Simulation summary

A15 PtCr₃, Pm-3n starting configuration; SevenNet-l3i5 (machine-learned potential); ΔHf: -0.1 eV/atom
ordered Rb₀.₅K₁.₅Se (space group P6/mmm, no. 191); PET-OMAD-S (machine-learned potential); ΔHf: -0.8 eV/atom
PbSnSr₂O₆ (space group Fm-3m, no. 225); PBE; ΔHf: -1.8 eV/atom
NbZr₃O₈ (space group R-3m, no. 166); PBEsol; ΔHf: -3.2 eV/atom
VMoSe2Te2 (space group P3m1); rev-vdW-DF2; ΔHf: -0.5 eV/atom
KMgHBr2 (space group Pmmm); PBEsol; ΔHf: -1.2 eV/atom
FeY₂Si₃ (space group P6₃/mmc, no. 194); PBE; ΔHf: -0.7 eV/atom
Cu₃S₄ (space group Fd-3m, no. 227); PBEsol; ΔHf: -0.1 eV/atom
ScGa2AlN4 (space group P-42m); PBEsol (remark: doubtful: it includes the strain energy of another functional's geometry); ΔHf: -1.0 eV/atom
Ti₂ZrBaO₇ (space group Imma, no. 74); LDA; ΔHf: -3.4 eV/atom
BaSnSO6 (space group F-43m); LDA; ΔHf: -1.7 eV/atom
Pt₂VS₆ (space group C2/m, no. 12); PBE+D3(BJ); ΔHf: -0.6 eV/atom
Ga6BSi2 (space group P-62m); PBEsol (remark: doubtful: it includes the strain energy of another functional's geometry); ΔHf: 0.3 eV/atom
Fe2PtCo (space group Pmmm); PBEsol; ΔHf: -0.1 eV/atom
ordered Hf₀.₃₇₅Ti₀.₆₂₅N (space group P-4m2, no. 115); BLYP (remark: doubtful: it includes the strain energy of another functional's geometry); ΔHf: -1.6 eV/atom
VNb₂TaO₁₀ (space group Amm2, no. 38); PBEsol; ΔHf: -2.6 eV/atom
ordered Sn₀.₂Si₀.₈C (space group P3m1, no. 156); PBE+D3(BJ); ΔHf: 0.0 eV/atom
RhRu (space group R-3m, no. 166); LDA (remark: doubtful: it includes the strain energy of another functional's geometry); ΔHf: 0.1 eV/atom
WMoO₅ (space group I4mm, no. 107); PBEsol (remark: doubtful: it includes the strain energy of another functional's geometry); ΔHf: -1.9 eV/atom
Sc2TiGeO7 (space group Cmc21); PBEsol (remark: doubtful: it includes the strain energy of another functional's geometry); ΔHf: -2.8 eV/atom
Au₃RbS₂ (space group C2/m, no. 12); MACE-MPA-0 (machine-learned potential); ΔHf: -0.3 eV/atom
ordered GaTe₀.₅Se₀.₅ (space group P3m1, no. 156), P3m1 ordering, 17% unlike pairs; PBE+D3(BJ); ΔHf: -0.4 eV/atom
WMo7N8 (space group Cm); PBE; ΔHf: -0.4 eV/atom
HfTi₂PbO₆ (space group R32, no. 155); vdW-DF-cx (remark: doubtful: it includes the strain energy of another functional's geometry); ΔHf: -2.8 eV/atom
AlGaIn₂N₄ (space group Pmm2, no. 25); PET-MAD-S 1.6 (machine-learned potential); ΔHf: -0.4 eV/atom
MnZnTe2 (space group Cm); LDA; ΔHf: -0.2 eV/atom
NiPtCo₂Fe₄ (space group C2/m, no. 12); PET-OMat-S (machine-learned potential); ΔHf: 0.0 eV/atom
ZnHgCdTe₃ (space group P3m1, no. 156); PBEsol (remark: doubtful: it includes the strain energy of another functional's geometry); ΔHf: -0.3 eV/atom
Cr₂NaO₄ (space group Imma, no. 74); MS2 (remark: not the ground state; doubtful: it includes the strain energy of another functional's geometry); ΔHf: -2.1 eV/atom
InAgSe₂ (space group P3m1, no. 156); PBEsol; ΔHf: -0.3 eV/atom [experimental value: InAgSe2 (I-42d): formation enthalpy -241.8 kJ/mol]
TlCsI₃ (space group Pm-3m, no. 221); LDA; ΔHf: -1.1 eV/atom
TaCs₂PAs (space group Immm, no. 71); PBEsol (remark: doubtful: it relaxed to a cell whose proportions differ from the given one's by over 8%); ΔHf: 0.0 eV/atom